At the r²SCAN+U level, BaYCuCoO₅ (space group P4/nmm) shows a ρ_calc of 6.29 g/cm3. According to r2SCAN meta-GGA, Fe₅Co (space group Cmmm) has a ρ_calc of 8.10 g/cm3. At the r2SCAN meta-GGA level, pyrochlore iridate Eu₂Ir₂O₇ shows a ρ_calc of 9.75 g/cm3. At the r2SCAN meta-GGA level, TiMnRhSn (space group F4̄3m) shows a ρ_calc of 8.54 g/cm3. At the r²SCAN+rVV10 level, Sb₂OF₈ (space group C2/m) (remark: elastically unstable) shows a ρ_calc of 3.94 g/cm3. At the r²SCAN+rVV10 level, SrRhPdBi₂ (space group P2₁/m) shows a ρ_calc of 9.73 g/cm3. According to r2SCAN meta-GGA, Pt₂Cu₂Au (space group Cmmm) has a ρ_calc of 16.3 g/cm3. At the r2SCAN meta-GGA level, CeNi₂Ge₂ (space group I4/mmm) shows a ρ_calc of 8.03 g/cm3.